First-principles data

OFR2 run on VTi2C [P63/mmc], neutral vanadium on the Ti site, 32-atom host supercell (remark: doubtful: the cells may differ in a second way, such as a distortion that only some of them made, so their differences needn't come from the stated change) finished: D(E) averaged from about 0.4 eV below to about 0.4 eV above E_F = 0.973 states/eV per atom
DFT-PBEsol run on AuPd3W [Cm] finished: D(E) averaged from about 0.4 eV below to about 0.4 eV above E_F = 0.459 states/eV per atom, energy of mixing ΔE_mix (reference states: WPd4 and WAu4, both in space group I4/m) = -86.55 meV atom⁻¹
DFT-r2SCAN run on Ga4Zn3Ca2Si [P-4m2], neutral Zn monovacancy (V_{Zn}) (5-fold site), 30-atom host supercell finished: D(E) averaged from about 0.4 eV below to about 0.4 eV above E_F = 0.274 states/eV per atom
DFT-PBEsol run on NbCa6O8 [Fm-3m] finished: D(E) averaged from about 0.4 eV below to about 0.4 eV above E_F = 0.371 states/eV per atom
DFT-PBEsol run on PdSrSb [P63/mmc], neutral interstitial B (B_{i}), 24-atom host supercell (remark: doubtful) finished: D(E) averaged from about 0.4 eV below to about 0.4 eV above E_F = 0.364 states/eV per atom
DFT-r2SCAN run on Co4HfY [F-43m], La at the Y position (La_{Y}), on 1 of 4 sublattice sites (remark: doubtful: two programs disagree under PBEsol) finished: D(E) averaged from about 0.4 eV below to about 0.4 eV above E_F = 0.763 states/eV per atom, net spin magnetization integrated over the cell = 14.48 μB, maximum spin magnetic moment on a single atom = 1.270 μB
DFT-r2SCAN run on Cu3Au-type Pt3V finished: D(E) averaged from about 0.4 eV below to about 0.4 eV above E_F = 0.859 states/eV per atom, spin polarisation of the electronic states near the Fermi level = 61.01 %, maximum spin magnetic moment on a single atom = 1.765 μB [expt.: Pt3V (phase not stated): ordered moment 1 μB (for V, 1.7 K, atomically ordered)]
BEEF-vdW run on marcasite-type ruthenium dinitride, B at the N position (B_{N}), on 1 of 16 sublattice sites finished: D(E) averaged from about 0.4 eV below to about 0.4 eV above E_F = 0.459 states/eV per atom
DFT-r2SCAN run on A15 SnV3, In at the vanadium position (In_{V}), on 1 of 24 sublattice sites finished: D(E) averaged from about 0.4 eV below to about 0.4 eV above E_F = 0.985 states/eV per atom
DFT-r2SCAN run on Cr23C6-type Co23B6, Li at the Co position (Li_{Co}) (next to 3 B), on 1 of 23 sublattice sites finished: D(E) averaged from about 0.4 eV below to about 0.4 eV above E_F = 0.858 states/eV per atom, spin polarisation of the electronic states near the Fermi level = -60.44 %, net spin magnetization integrated over the cell = 33.27 μB, maximum spin magnetic moment on a single atom = 2.245 μB
DFT-r2SCAN run on Mo3V2 [R-3m], neutral Mo monovacancy (v_{Mo}) (next to 2 Mo and 6 V), 35-atom host supercell finished: D(E) averaged from about 0.4 eV below to about 0.4 eV above E_F = 0.743 states/eV per atom
vdW-DF3-opt1 run on Pt3SrBa3 [R-3], neutral native Sr interstitial (Sr_{i}), 28-atom host supercell finished: D(E) averaged from about 0.4 eV below to about 0.4 eV above E_F = 0.495 states/eV per atom
AM05 run on InCu2Pd [P4/mmm] finished: D(E) averaged from about 0.4 eV below to about 0.4 eV above E_F = 0.359 states/eV per atom
SOGGA run on NiZr3Hf3Sb2 [P31m], neutral Zr monovacancy (V_{Zr}), 27-atom host supercell finished: D(E) averaged from about 0.4 eV below to about 0.4 eV above E_F = 0.867 states/eV per atom
DFT-r2SCAN run on MgRh2Ni [I-4m2], neutral Mg-on-Rh antisite (site 1 of 2), 32-atom cell finished: D(E) averaged from about 0.4 eV below to about 0.4 eV above E_F = 0.901 states/eV per atom
DFT-HSE06 run on Cu3Ag5 [C2/m], Li at the Cu position (Li_{Cu}) (12-fold site), on 1 of 9 sublattice sites finished: D(E) averaged from about 0.4 eV below to about 0.4 eV above E_F = 0.220 states/eV per atom
DFT-r2SCAN run on AlV6Ge [Pm-3], neutral Ge on the Al site (Ge_{Al}), 32-atom host supercell finished: D(E) averaged from about 0.4 eV below to about 0.4 eV above E_F = 1.184 states/eV per atom, spin polarisation of the electronic states near the Fermi level = -16.71 %, net spin magnetization integrated over the cell = 8.225 μB, maximum spin magnetic moment on a single atom = 0.282 μB
WC run on Sc4Rh2CoZn [R-3m] finished: D(E) averaged from about 0.4 eV below to about 0.4 eV above E_F = 0.563 states/eV per atom
DFT-r2SCAN run on Nb3TaHf2N6 [P3m1], Ti at the Hf position (Ti_{Hf}) (site 1 of 2), on 1 of 8 sublattice sites finished: D(E) averaged from about 0.4 eV below to about 0.4 eV above E_F = 0.255 states/eV per atom
DFT-r2SCAN run on Al6IrSi2 [P31m], neutral Ir on the Al site (Ir_{Al}) (4-fold site), 27-atom host supercell finished: D(E) averaged from about 0.4 eV below to about 0.4 eV above E_F = 0.284 states/eV per atom
r2SCAN+rVV10 run on TiMo2TaS8 [P-6m2], neutral S-on-Mo antisite, 36-atom cell (remark: doubtful) finished: D(E) averaged from about 0.4 eV below to about 0.4 eV above E_F = 0.355 states/eV per atom
DFT-PBEsol run on SrRhIrGe2 [F222] finished: D(E) averaged from about 0.4 eV below to about 0.4 eV above E_F = 0.321 states/eV per atom
DFT-PBEsol run on Fe8Ta3Mg [P3m1], neutral Mg on the Ta site (Mg_{Ta}) (next to 12 Fe, 1 Mg and 3 Ta), 36-atom host supercell (remark: doubtful: the cells may be in different spin or electronic states, so their differences needn't come from the stated change) finished: D(E) averaged from about 0.4 eV below to about 0.4 eV above E_F = 1.073 states/eV per atom, spin polarisation of the electronic states near the Fermi level = -4.24 %, net spin magnetization integrated over the cell = 27.24 μB, maximum spin magnetic moment on a single atom = 1.466 μB
DFT-HSE06 run on Pt4IrCo3Si4 [I-42m] finished: D(E) averaged from about 0.4 eV below to about 0.4 eV above E_F = 0.372 states/eV per atom
TM run on CoPtO2 [R-3m], As at the Co position (As_{Co}), on 1 of 7 sublattice sites finished: D(E) averaged from about 0.4 eV below to about 0.4 eV above E_F = 0.465 states/eV per atom
DFT-r2SCAN run on TiFe4Au [F-43m] (remark: doubtful) finished: D(E) averaged from about 0.4 eV below to about 0.4 eV above E_F = 0.645 states/eV per atom, spin polarisation of the electronic states near the Fermi level = -50.36 %, maximum spin magnetic moment on a single atom = 2.679 μB
DFT-HSE06 run on Y3Pt2Zn9 [C2/m] finished: D(E) averaged from about 0.4 eV below to about 0.4 eV above E_F = 0.383 states/eV per atom
SOGGA run on Mg7YZn5 [C2] finished: D(E) averaged from about 0.4 eV below to about 0.4 eV above E_F = 0.327 states/eV per atom
DFT-HSE06 run on Ag5In [R32] finished: D(E) averaged from about 0.4 eV below to about 0.4 eV above E_F = 0.226 states/eV per atom
DFT (LDA) run on Cu2Pd5Sb [Fmmm], Zn at the Cu position (Zn_{Cu}), on 1 of 8 sublattice sites finished: D(E) averaged from about 0.4 eV below to about 0.4 eV above E_F = 0.499 states/eV per atom
DFT-PBEsol run on LaPdGa [P-6m2], Pt substituting for Pd, 5.56% Pt finished: D(E) averaged from about 0.4 eV below to about 0.4 eV above E_F = 0.779 states/eV per atom
DFT-PBEsol run on SnGaBaSb3 [P21/m] finished: D(E) averaged from about 0.4 eV below to about 0.4 eV above E_F = 0.264 states/eV per atom